Computed values

tetragonal SnPdRhLaAs in P4/nmm by r2SCAN meta-GGA → Drude plasma frequency 4.32 eV, Fermi-surface rms average of vF 5.66 ×10⁵ m/s, bulk resistivity × electron mean free path 15.8 ×10⁻¹⁶ Ω m², minimum plasma energy ħω_p 3.22 eV, ħω_p (max) 4.78 eV, ρ × λ (best axis) 12.8 ×10⁻¹⁶ Ω m²
tetragonal Ta2TiB2 in P4/mbm by r2SCAN meta-GGA → Drude plasma frequency 4.64 eV, Fermi-surface rms average of vF 4.19 ×10⁵ m/s, bulk resistivity × electron mean free path 10.2 ×10⁻¹⁶ Ω m², minimum plasma energy ħω_p 4.37 eV, ħω_p (max) 5.14 eV, ρ × λ (best axis) 8.04 ×10⁻¹⁶ Ω m²